Simulation summary

| formula | symmetry | system | theory | remark | result | lab value |
|---|---|---|---|---|---|---|
| Cs2PbGeCl6 | Fm-3m | - | PBE | - | mh* (harmonic average over directions) 0.162 mₑ; Hill shear modulus 11.57 GPa; E_VRH 29.97 GPa; highest Γ-point phonon frequency of the simulation cell 244.9 cm⁻¹; ν_VRH 0.295; polycrystalline longitudinal sound velocity 3.274 km/s | - |
| (001)-oriented δ-HfN surface | - | 11.3 Å film | LDA | - | E_surf 1.89 J/m² | - |
| tantalum oxide Ta2O5 | Pmmn | (010) slab, 19.5 Å film | PBEsol | - | E_vac − E_VBM 5.64 eV | - |
| Hf3S2Se2Te2 | C2/m | - | r2SCAN+D3(BJ) | - | mean interlayer d-spacing 6.454 Å | - |
| (110)-oriented intermetallic CoAl3 surface | P4/mmm | 3.9 Å film | PBEsol | - | E_surf 1.84 J/m² | - |
| (100)-oriented Ga2AlAsSb2 surface | I-4m2 | 8.0 Å film | PBE+D3(BJ) | doubtful: it includes the strain energy of another functional's geometry | E_surf 0.74 J/m² | - |
| (11-20)-oriented wurtzite GaAs surface | P63mc | 6.0 Å film | HSE06@PBE | - | E_vac − E_VBM 5.68 eV | GaAs (F-43m): ionisation energy 5.47 eV (vacuum-cleaved surface) |
| β-MoSi2 | - | neutral interstitial hydrogen atom (H_{i}), 27-atom cell | PBE | - | maximum displacement of a host atom from its unrelaxed position 0.150 Å | - |
| indium nitride InN | F-43m | (110) slab, 10.6 Å film | HSE06 | - | E_vac − E_VBM 5.79 eV | - |
| (11-20)-oriented PbSnSSe surface | R3m | 8.5 Å film | LDA | doubtful: it includes the strain energy of another functional's geometry | E_surf 0.38 J/m² | - |
| L11 CoPt | R-3m | (11-20) surface, 6.7 Å film | PBEsol | - | average nearest-neighbor distance 2.499 Å; film thickness measured between the outermost atomic centers 5.250 Å; separation of the closest pair of atoms 2.389 Å | - |
| ilmenite-type MgSnO3 | R-3 | - | PBE | - | c44 65.83 GPa | - |
| GeSb2Se4 | R3m | - | revPBE | doubtful: the gap is so narrow that the bands may be inverted | mh* (harmonic average over directions) 0.185 mₑ | - |
| intermetallic CuAl3 | C2/m | - | r2SCAN | - | near-Fermi-level density of states (DOS, window half-width ≈ 0.4 eV) 0.329 states/eV per atom | - |
| TiVGe2Si2 | F222 | - | WC | - | near-Fermi-level density of states (DOS, window half-width ≈ 0.4 eV) 0.384 states/eV per atom | - |
| GaB5As6 | Cm | neutral gallium on the boron site (GaB) (site 4 of 5), 36-atom cell | r2SCAN | - | computed maximum gap around the Fermi energy 0.662 eV; computed energy separation between the highest filled and lowest empty states 0.662 eV | - |
| SnGe2Sb2Te6 | Cm | neutral antimony self-interstitial (Sb_{i}), 33-atom cell, from the pure elements | PET-OMAD-S (machine-learned potential) | doubtful: it includes the strain energy of another functional's geometry | ΔEf 0.23 eV | - |
| intermetallic ThIrCd | P-62m | - | r2SCAN | - | unit-cell edge length a 7.569 Å; lattice constant c 4.056 Å; ρ_calc 13.29 g cm⁻³; average nearest-neighbor distance 2.890 Å; mean bond length at the Th site for 11-fold coordination 3.223 Å | - |
| (010)-oriented beta-NaFeO2-type LiInSe2 surface | - | 12.8 Å film | PBE | - | average nearest-neighbor distance 2.555 Å; film thickness measured between the outermost atomic centers 11.20 Å; separation of the closest pair of atoms 2.464 Å | - |
| yttrium scandium indium oxide YSc3In4O12 | R3 | - | PBE | - | ΔEf -2.51 eV/atom | - |
| In3AlP2As2 | Pmm2 | Hg substituting for In (site 1 of 2), 16.7% Hg | r2SCAN | - | unit-cell edge length a 4.125 Å; length of lattice vector b 8.290 Å; lattice constant c 5.964 Å; average bond length at the dopant site (4 nearest neighbors) 2.592 Å; volume change per atom -0.270 % | - |
| Na2ZnSnO4 | C2/m | - | SevenNet-0 (machine-learned potential) | without LO-TO splitting | ω_max(Γ) 525 cm⁻¹ | - |
| intermetallic FePt2Ni | Pmmm | - | PBEsol | - | near-Fermi-level density of states (DOS, window half-width ≈ 0.2 eV) 1.085 states/eV per atom; average Fermi velocity 3.116 10⁵ m/s; spin polarisation of the electronic states near the Fermi level -28.08 %; largest on-site spin moment 2.934 μB | - |
| KCrP2S7 | C2 | arsenic substituting for sulfur (AsS) (site 4 of 4), 7.14% As | PBE | - | computed maximum gap around the Fermi energy 0.793 eV; computed energy separation between the highest filled and lowest empty states 0.793 eV | - |
| sodium mercury oxide Na2HgO2 | I4/mmm | (110) slab, 4.9 Å film | PBE | - | E_vac − E_VBM 4.73 eV | - |
| (001)-oriented rocksalt ScN surface | Fm-3m | 6.8 Å film | MACE-MPA-0 (machine-learned potential) | - | E_surf 1.36 J/m² | - |
| (11-20)-oriented In2AlAs2Sb surface | P3m1 | 8.6 Å film | PBEsol | - | computed energy gap 0.88 eV | - |
| Al6Se5S | - | sheet | PBE | - | E_vac − E_VBM 5.95 eV | - |
| (010)-oriented intermetallic TiNbAl4 surface | Amm2 | 7.8 Å film | PBEsol | - | near-Fermi-level density of states (DOS, window half-width ≈ 0.2 eV) 0.700 states/eV per atom | - |
| Sn3GeO8 | P2 | - | rev-vdW-DF2 | - | mixing enthalpy with respect to Pbcn SnO2 and Pbcn GeO2 21.34 meV per atom | - |
| tantalum niobium carbide TaNbC | P3m1 | neutral tantalum self-interstitial (Ta_{i}), 27-atom cell, from the pure elements | PBEsol | - | ΔEf 8.32 eV | - |
| intermetallic Ni3Pd | - | (111)-oriented film, about 8 Å thick | PBE | - | near-Fermi-level density of states (DOS, window half-width ≈ 0.2 eV) 1.812 states/eV per atom; spin polarisation of the electronic states near the Fermi level -81.86 %; largest on-site spin moment 0.729 μB | - |